DFT results

Q: What does r²SCAN give for Cs$_{2}$CaZn$_{2}$S$_{4}$ [C2/m, No. 12]?
A: The CBM effective mass is 0.32 m_0.

Q: What does BLYP give for RhCu$_{11}$ [C2/m, No. 12]?
A: The electronic density of states near the Fermi level (within about 0.4 eV) is 0.395 states/eV per atom.

Q: What does PBEsol give for Ti$_{2}$Fe$_{2}$Rh$_{2}$SiAl [P$\bar{4}$m2, No. 115] (cell parameters taken from Ti$_{2}$Fe$_{2}$Rh$_{2}$GaAl)?
A: The elastic modulus C$_{13}$ is 185.2 GPa, the elastic modulus C$_{33}$ is 255.1 GPa, the elastic modulus C$_{44}$ is 105.3 GPa, the highest spin magnetic moment among all atomic sites is 0.522 μB, the ν$_{H}$ is 0.350 and the polycrystalline P-wave velocity is 6.298 km/s.

Task: estimate the rev-vdW-DF2 result for WSSe [P$\bar{6}$m2, No. 187] ((0001) in-plane biaxial strain of -1%).
Answer: CBM effective mass 0.47 m_0